compound	space group	system	functional	remark	result
YAu$_3$Ga$_2$	P$\bar{1}$	neutral gallium self-interstitial, 24-atom cell	DFT-PBEsol	-	near-Fermi-level density of states (DOS, window half-width ≈ 0.4 eV) 0.345 states/eV per atom
CsICl$_6$	R$\bar{3}$m	(11$\bar{2}$0)-oriented surface, 20.0 Å film	DFT-r2SCAN	-	E$_{surf}$ 0.04 J m-2
YIn$_3$	C2/m	neutral indium-on-yttrium antisite (site 2 of 2), 36-atom cell	r²SCAN+rVV10	-	near-Fermi-level density of states (DOS, window half-width ≈ 0.4 eV) 0.391 states/eV per atom
HfSiC$_2$	P3m1	neutral missing hafnium atom (site 2 of 4), 48-atom cell, from the pure elements	DFT-HSE06	doubtful: it includes the strain energy of another functional's geometry	ΔE$_f$ 9.50 eV